Computed values

Ti₄C₃Bi (space group R3̄m, rhombohedral)
functional: HSE06
remark: doubtful: the average over energy may be far from the value at the Fermi level itself, and can even change the other way
density of states within about 0.4 eV of the Fermi level: 0.470 states/eV per atom

LaY₃N₄ (space group Pm3̄m, cubic)
functional: r²SCAN
density: 6.081 g/cm³
mean distance to the nearest neighbour: 2.507 Å
lattice constant a: 5.014 Å
mean distance from La to its 6 nearest neighbours: 2.507 Å
mean distance from Y to its 6 nearest neighbours: 2.507 Å